Computed values

compound & case & method & remark & result \\
\hline
SiH2(NEt2)2 adsorbed on bare GaAs(110) & adsorbed without dissociation, 0.55/nm² & HSE06-D3//r2SCAN+rVV10 & the same calculation in r2SCAN+rVV10 missed its lab check & adsorption energy, defined as E(adsorbate/surface) − E(surface) − E(free adsorbate) -1.29 eV \\
CH$_{3}$CH$_{2}$I adsorbed on the Ir(111) surface with 1.9 preadsorbed Cp ligands per nm² & slab area 1.61 × 10⁻¹⁴ cm² per cell & rev-vdW-DF2 & this method missed its lab check on clean surfaces; the layer has a lower arrangement that the search missed & energy of adsorption (negative = exothermic) -0.93 eV \\
AlI$_{3}$(ads) on (Al,Rh)-terminated RhAl(110) with preadsorbed Al (15.8 nm⁻²) & slab area 1.01 × 10⁻¹⁴ cm² per cell & r2SCAN+rVV10//rev-vdW-DF2 & the same calculation in rev-vdW-DF2 missed its lab check on clean surfaces; the surface itself rearranges & energy of adsorption (negative = exothermic) -2.02 eV \\
Al(CH$_{3}$)$_{3}$(ads) on (Al,Co)-terminated CoAl(110) with CH$_{2}$CHCH$_{2}$(ads) already present at 3.3 nm⁻² & slab area 0.91 × 10⁻¹⁴ cm² per cell & RPBE//rev-vdW-DF2 & the same calculation in rev-vdW-DF2 missed its lab check on clean surfaces & energy of adsorption (negative = exothermic) 0.78 eV \\
H$_{2}$ adsorbed on Si-terminated PtSi(011) (axes b < a < c) with 5.1 H per nm² adsorbed beforehand & slab area 1.58 × 10⁻¹⁴ cm² per cell & optB88-vdW//rev-vdW-DF2 & the same calculation in rev-vdW-DF2 missed its lab check on clean surfaces & energy of adsorption (negative = exothermic) -0.08 eV \\
ScBr3 adsorbed on Al/Sc-terminated Al3Sc(111) precovered with 10.3 Sc per nm² & 1.16 nm² cell & r2SCAN+rVV10//rev-vdW-DF2 & the same calculation in rev-vdW-DF2 missed its lab check on clean surfaces; may include the slab's own magnetism; an adsorbed state may be short-lived; it may split as it lands & energy of adsorption (negative = exothermic) -4.50 eV; E$_{ads}$ − E$_{ads}$(clean surface), positive if weaker -1.14 eV \\
CH$_{2}$CHCCH–TiSi$_{2}$(131) adsorption system (Strukturbericht C54 substrate, Si/Ti termination, Miller indices in the a < b < c setting) & - & rev-vdW-DF2 & this method missed its lab check & energy of adsorption (negative = exothermic) -3.55 eV; energy of formation from CH$_{4}$(g) and H$_{2}$(g) 3.36 eV \\
atomic Cl adsorbed on Si-terminated tetragonal WSi2(112) precovered with 12.1 O per nm² & 1.24 nm² cell & RPBE//rev-vdW-DF2 & the same calculation in rev-vdW-DF2 missed its lab check on clean surfaces; the surface itself rearranges; the layer rearranges into a higher form than its reference, and a lower one may exist; may include a further rebuilding of the surface & energy of adsorption (negative = exothermic) -2.96 eV; E$_{ads}$ − E$_{ads}$(clean surface), positive if weaker 0.53 eV \\
MoOCl adsorbed on the Si-terminated Mo$_{3}$Si(110) surface precovered with 14.8 Si atoms/nm² & slab area 1.35 × 10⁻¹⁴ cm² per cell & rev-vdW-DF2 & this method missed its lab check on clean surfaces; an adsorbed state may be short-lived; the layer has a lower arrangement that the search missed & energy of adsorption (negative = exothermic) -5.15 eV; E$_{ads}$ − E$_{ads}$(clean surface), positive if weaker 0.06 eV \\
SiH$_{3}$CH$_{3}$ on Si-terminated tetragonal MoSi$_{2}$(112) with 6.5 preadsorbed Br atoms per nm² & slab area 1.24 × 10⁻¹⁴ cm² per cell & r2SCAN+rVV10//rev-vdW-DF2 & the same calculation in rev-vdW-DF2 missed its lab check on clean surfaces; the surface itself rearranges; the layer has a lower arrangement that the search missed & energy of adsorption (negative = exothermic) -0.31 eV; E$_{ads}$ − E$_{ads}$(clean surface), positive if weaker 0.00 eV \\
Ru(EtCp)2 adsorbed on GaN(0001), with NH2 on three in four of the top Ga atoms and NH3 on the rest & adsorbed without dissociation, 0.95/nm² & r2SCAN+rVV10 & not checked against measurements; the slab has an unscreened polarization field & adsorption energy, defined as E(adsorbate/surface) − E(surface) − E(free adsorbate) -0.78 eV \\
atomic N adsorbed on bare tetragonal SrTiO3(001), SrO-ended & coverage of 0.83 nm⁻² & RPBE-D3//r2SCAN+rVV10 & not checked against measurements; the real surface's reconstruction is left out; a bond of the surface opens & adsorption energy, defined as E(adsorbate/surface) − E(surface) − E(free adsorbate) -2.46 eV; E$_{ad}$ referenced to 0.5 N$_{2}$ 2.60 eV \\
BCl3 adsorbed on bare tetragonal W2N(001), of the β-Mo2N type & coverage 0.68 per nm², intact & r2SCAN+rVV10 & this method missed its lab check; the surface is metastable, as it has a lower form & adsorption energy, defined as E(adsorbate/surface) − E(surface) − E(free adsorbate) -2.96 eV \\
N2O adsorbed on Ru(0001) precovered with 0.6 cymene per nm² & 1.59 nm² cell, cymene: p-cymene & rev-vdW-DF2 & this method missed its lab check on clean surfaces & energy of adsorption (negative = exothermic) -1.33 eV \\
Ni(tmeda)Cl2 adsorbed on Al-terminated Ni2Al3(10-11) & tmeda: tetramethylethylenediamine & optB88-vdW//rev-vdW-DF2 & the same calculation in rev-vdW-DF2 missed its lab check & energy of adsorption (negative = exothermic) -5.03 eV; formation energy (reference states: Ni(s), CH$_{4}$(g), NH$_{3}$(g), HCl(g), H$_{2}$(g)) -0.15 eV \\
GeH$_{4}$/Si(111):CH$_{3}$, with each top-layer Si bonded to a single CH$_{3}$ & adsorbed without dissociation, 0.87/nm² & r2SCAN+rVV10 & not checked against measurements & adsorption energy, defined as E(adsorbate/surface) − E(surface) − E(free adsorbate) -0.15 eV \\
SiH3CH3 adsorbed on Si-terminated NiSi2(111) precovered with 9.5 Cl per nm² & 1.15 nm² cell & r2SCAN+rVV10//rev-vdW-DF2 & the same calculation in rev-vdW-DF2 missed its lab check on clean surfaces; the surface itself rearranges & energy of adsorption (negative = exothermic) -0.24 eV; E$_{ads}$ − E$_{ads}$(clean surface), positive if weaker 0.04 eV \\
Al(CH$_{3}$)$_{3}$ adsorbed on the Rh(211) surface precovered with 5.6 × 10^14 Al atoms/cm² & slab area 1.07 × 10⁻¹⁴ cm² per cell & optB88-vdW//rev-vdW-DF2 & the same calculation in rev-vdW-DF2 missed its lab check on clean surfaces; a pose with a barely broken bond is lower; an adsorbed state may be short-lived; it may split as it lands & energy of adsorption (negative = exothermic) -1.40 eV; E$_{ads}$ − E$_{ads}$(clean surface), positive if weaker 0.84 eV \\
Pt(MeCp)Me3 adsorbed on bare wurtzite ZnO(10-10) & adsorbed without dissociation, 0.75/nm² & RPBE-D3//r2SCAN+rVV10 & not checked against measurements; partly dissociated, with a bond stretched by over 18% & adsorption energy, defined as E(adsorbate/surface) − E(surface) − E(free adsorbate) -1.80 eV \\
CH3CHCHC(CH3)O adsorbed on Al/Cu-terminated θ-CuAl2(101) & - & RPBE//rev-vdW-DF2 & the same calculation in rev-vdW-DF2 missed its lab check & energy of adsorption (negative = exothermic) -0.54 eV; E$_{f}$ [CH$_{4}$(g)/H$_{2}$O(g)/H$_{2}$(g) reference] 5.42 eV \\
PH$_{3}$ on AlN(10$\bar{1}$0) with OH on all top Al sites and H on all top N sites, one per site & adsorbed without dissociation, 1.08/nm² & HSE06-D3//r2SCAN+rVV10 & not checked against measurements; the surface is metastable, as it has a lower form & adsorption energy, defined as E(adsorbate/surface) − E(surface) − E(free adsorbate) -0.36 eV \\
RuCl4 adsorbed on Ru/Si-terminated CsCl-type RuSi(110) precovered with 12.3 H per nm² & 0.97 nm² cell & rev-vdW-DF2 & this method missed its lab check on clean surfaces; the surface itself rearranges; the layer rearranges into a higher form than its reference, and a lower one may exist & energy of adsorption (negative = exothermic) -2.00 eV; E$_{ads}$ − E$_{ads}$(clean surface), positive if weaker 2.35 eV \\
PH$_{3}$ precursor or reactant on an unpassivated monoclinic WO$_{3}$(001) surface & adsorbed without dissociation, 0.92/nm² & r2SCAN+rVV10 & not checked against measurements & adsorption energy, defined as E(adsorbate/surface) − E(surface) − E(free adsorbate) -0.90 eV \\
CH$_{3}$Br adsorbed on Al-terminated D023-ZrAl$_{3}$(110) & - & RPBE//rev-vdW-DF2 & the same calculation in rev-vdW-DF2 missed its lab check & energy of adsorption (negative = exothermic) -0.02 eV; E$_{f}$ [CH$_{4}$(g)/HBr(g)/H$_{2}$(g) reference] 0.82 eV \\